{"formula": "step WBr* + H* ⟶ HBr* + W* on the W(110) slab", "xc": "r2SCAN+rVV10//rev-vdW-DF2", "remark": "this method puts whole depositions too far uphill", "reaction energy with each species adsorbed separately [eV]": 2.59}
{"formula": "V_N near the Si₂N₂O/Si(001) interface", "case": "1.4 Å into the amorphous Si2N2O from interface 1, total charge +2, reaction: H in the N vacancy → the vacancy + H on a nearby anion", "xc": "HISS + transition-state theory with a kT/h prefactor", "remark": "one path at one site in one model; not checked against measurements", "log10(kf/s⁻¹) with zero-point energy correction at 125 °C": -8.5, "log10(kf/s⁻¹) with zero-point energy correction at 400 °C": 0.5}
{"formula": "e + CHF₂OCH₃ → H + CH₃OCF₂+ + 2e (dissociative ionization, gas phase)", "case": "parent molecule: difluoromethyl methyl ether", "xc": "ωB97M-V//ωB97X-D3(BJ)", "thermochemical reaction threshold ΔE(0 K) [eV]": 11.51}
{"formula": "bare TaN(100) in the cubic structure following chlorine adsorption, 20.8 × 10¹⁴ cm⁻² Cl added", "case": "0.77 nm² supercell", "xc": "r2SCAN+rVV10", "remark": "a rebuilt layer, which a real surface needn't reach; r2SCAN+rVV10's magnetism here may be an artefact; the slab may be too thin; the starting surface has a lower form", "number of cleaved back bonds in the supercell": 16}
{"formula": "an extra Ir atom in amorphous Ir45Ta55", "case": "relaxed from the largest voids, mean over sites", "xc": "DFT (r2SCAN)", "remark": "not checked against measurements; a learned potential made the glass", "insertion energy relative to bulk Ir [eV]": -0.58, "E_sol at the saddle point of the easiest hop, referenced to bulk Ir [eV]": 1.05}
{"formula": "Cu", "sg": "Fm3̄m, cubic", "case": "interstitial N atom (Nᵢ), at 1 bar N₂, assuming no compound formation", "xc": "r2SCAN+rVV10 on rescaled r2SCAN geometries", "remark": "the same calculation in r2SCAN missed its lab check on heats of solution", "log10 of the equilibrium concentration of dissolved N in atoms per host atom at 100 °C": -30.2, "log10 of the equilibrium concentration of dissolved N in atoms per host atom at 400 °C": -18.7, "log10 of the equilibrium concentration of dissolved N in atoms per host atom at 800 °C": -13.3}
{"formula": "a-GaZnO (Ga:Zn = 1:5)", "case": "O atom (bonded to 4 Zn; 3.44 Å from the defect) at interstitial H (charge -1; as H on metal; nearest metals Zn at 1.6 Å, Zn at 1.7 Å, Zn at 2.2 Å, Zn at 2.8 Å and Zn at 3.2 Å)", "xc": "DFT (r2SCAN)", "remark": "not checked against measurements; a learned potential made the glass; usually not the lowest form at this charge; includes a lasting rearrangement of the glass; without the cell's charged background, about 0.2 eV higher per unit of positive charge; with the core hole its sign may differ", "ΔEB(O 1s, initial state) with respect to the pristine-film O average [eV]": -0.31, "initial-state O 1s core-level shift (CLS) from the same atom's binding energy in the pristine structure [eV]": -0.20}
{"formula": "tBuOH adsorbed on TiN(111), with a full layer of NH in the places of the next N", "case": "coverage 1.08 per nm², intact", "xc": "vdW-DF2", "remark": "not checked against measurements; an idealized termination", "Ead (negative values indicate attraction to the surface) [eV]": -0.43}